LaAg13Al12O26 [R-3]; DFT-r2SCAN; atomic volume: 11.5 A^3/atom
Ni3CoTe8(100) surface [Pmma], treated as non-magnetic; DFT-r2SCAN; E_surf: 0.46 J m-2
Hf5AuB8Bi [P3m1]; DFT-r2SCAN; crystal density: 12.29 g/cm^3; energy above the convex hull of competing phases: 62 meV atom⁻¹; cohesive energy per atom: 6.68 eV per atom; density of states at the Fermi level: 0.18 per eV per atom
Er6Ni5Si5I [P-6m2]; DFT-r2SCAN; crystal density: 8.13 g/cm^3; energy above the convex hull of competing phases: 9 meV atom⁻¹; density of states at the Fermi level: 0.50 per eV per atom
Zr2(CN2)N2 [P21/c]; DFT-r2SCAN; atomic volume: 11.7 A^3/atom
Rb2BaAu4(112) surface [I-42d]; DFT-r2SCAN; E_surf: 0.31 J m-2
Hf5As4 [I4/m]; DFT-r2SCAN (remark: the magnetic order is undecided); net magnetization: 0.08 μB/atom
Mg2AuInS4 [Pmn21]; DFT-HSE06; calculated VBM–CBM gap: 2.22 eV
Rh2Ge3Te3 [Cc]; r2SCAN+rVV10; atomic volume: 22.0 A^3/atom
TaPt12Sn3 [R-3m]; DFT-r2SCAN; bulk elastic modulus: 231 GPa
Rb4Sc14Se14S7 [C2/m]; DFT-r2SCAN; atomic volume: 24.8 A^3/atom
Na4Cu6Mg2As4S13 [I-42m]; DFT-HSE06; atomic volume: 22.6 A^3/atom
LiGaZrSn2Ta2O13 [P21]; DFT-HSE06; calculated VBM–CBM gap: 5.42 eV
HfTi2Sn3B2O9N2 [P312], neutral N vacancy, N-rich; DFT-r2SCAN; defect formation enthalpy ΔHf: 8.38 eV
ordered Cd0.75Zn0.25Te(102) surface [I-42m]; the study of adsorption in HSE06+D4 (starting from r2SCAN+rVV10's structures); ΔE_O* (HSE06+D4): 2.01 eV; ΔE_S* (HSE06+D4): 0.57 eV; E_ads(O) − E_ads(S) (HSE06+D4): 1.44 eV
ordered Ga0.5Al1.5Te3 [P21]; r2SCAN+rVV10; bulk elastic modulus: 19 GPa